ZrTiGe2O8 [I-4, #82] by PBEsol+DMFT => calculated band gap Eg 3.9 eV
Zr2Zn2GaSn [P-6m2, #187] by PBEsol => calculated band gap Eg 0.0 eV
B7N4P3 [I-4m2, #119], at 3 GPa by GFN1-xTB (tight binding) => volume 8 Å^3/atom
hawleyite (cadmium monosulfide), -1.5% uniaxial strain along [111] by QSGW => calculated band gap Eg 2.6 eV [expt.: unstrained CdS (sphalerite, F-43m): band gap 2.42 eV (298 K)]
Ga2S2Te [R3m, #160] by MGGAC => mean density of states in a window of roughly ±0.2 eV centred on EF 0.224 states/eV per atom
ZrSSe [P-3m1, #164], on the lattice of PtSSe by HSE06+D3(BJ) (remark: doubtful: it relaxed to a cell whose proportions differ from the given one's by over 8%) => mean density of states in a window of roughly ±0.2 eV centred on EF 0.098 states/eV per atom
Al3PAs2 [I-4m2], at 3 GPa by PBEsol => min. optical phonon freq. at Γ (imag. as negative) 83.30 cm-1, average lattice thermal conductivity at room temperature 43.40 W m⁻¹ K⁻¹, κL perpendicular to c at room temperature 46.55 W m⁻¹ K⁻¹, isotopically pure lattice thermal conductivity κ_pure at room temperature, averaged over x, y and z 43.40 W m⁻¹ K⁻¹
LaZn2Al2 [P4/mmm, #123], on the lattice of SrZn2Al2 by r²SCAN (remark: without LO-TO splitting) => highest phonon wavenumber at q = 0 (without LO–TO splitting) 283 cm-1